We ran r²SCAN on orthorhombic CaMgRh (Imma) and found that its DOS at the Fermi level is 0.46 per eV per atom.
When orthorhombic Y6Cu2Zn (Immm) is calculated with r²SCAN, the DOS at the Fermi level is 0.82 per eV per atom.
When orthorhombic La3Ga5 (Cmcm) is calculated with r²SCAN, the DOS at the Fermi level is 0.53 per eV per atom.
When Sc2Ir5SiB2 (P4/mbm) is calculated with r²SCAN, the DOS at the Fermi level is 0.24 per eV per atom.
We ran r²SCAN on rhombohedral SrCuAu2 (R-3m) and found that its DOS at the Fermi level is 0.25 per eV per atom.
We ran r²SCAN on tetragonal Zr2VAgN (P4/mmm) and found that its DOS at the Fermi level is 0.54 per eV per atom.
We ran r²SCAN on monoclinic Sc6Sb3TeSe2 (C2/m) and found that its DOS at the Fermi level is 0.49 per eV per atom.
When tetragonal ordered Ag3In0.25Al0.75 (P4/mmm) is calculated with r²SCAN, the DOS at the Fermi level is 0.28 per eV per atom.
We ran r²SCAN on orthorhombic HfTiTa2B4 (Pmm2) and found that its DOS at the Fermi level is 0.41 per eV per atom.
We ran r²SCAN+rVV10 on triclinic Re2OBr8 (P-1) and found that its DOS at the Fermi level is 0.20 per eV per atom.
We ran r²SCAN on orthorhombic La5Rh2In2 (Cmce) and found that its DOS at the Fermi level is 0.71 per eV per atom.
We ran r²SCAN on orthorhombic Y2B3C2 (Cmmm) and found that its DOS at the Fermi level is 0.29 per eV per atom.
When monoclinic Ag3MnI2F6 (C2/m) is calculated with r²SCAN+U, the DOS at the Fermi level is 0.38 per eV per atom.
We ran r²SCAN on Au5Zn4Ga (P4/mmm) and found that its DOS at the Fermi level is 0.22 per eV per atom.
When Zr3Pd2Al (P4/mmm) is calculated with r²SCAN, the DOS at the Fermi level is 0.91 per eV per atom.
We ran r²SCAN+rVV10 on monoclinic Cs2MgU2S6 (C2/m) and found that its DOS at the Fermi level is 0.20 per eV per atom.
When orthorhombic Sr4Ag3In (Pmm2) is calculated with r²SCAN, the DOS at the Fermi level is 0.69 per eV per atom.
When orthorhombic Sr3In2Bi3 (Cmcm) is calculated with r²SCAN+rVV10, the DOS at the Fermi level is 0.21 per eV per atom.
We ran r²SCAN on monoclinic Ba2Pd6SnGe (C2/m) and found that its DOS at the Fermi level is 0.42 per eV per atom.
When orthorhombic LaY2RhAl3Si2 (Amm2) is calculated with r²SCAN, the DOS at the Fermi level is 0.28 per eV per atom.
We ran r²SCAN on Zr2MnSi2 (P4/mbm) and found that its DOS at the Fermi level is 0.55 per eV per atom.
When orthorhombic Ca2Cu2Si3 (Cmcm) is calculated with r²SCAN, the DOS at the Fermi level is 0.28 per eV per atom.
When hexagonal Y2RhGa3 (P6_3/mmc) is calculated with r²SCAN, the DOS at the Fermi level is 0.47 per eV per atom.
We ran r²SCAN on tetragonal Ta2FePd9 (P4/mmm) and found that its DOS at the Fermi level is 0.24 per eV per atom.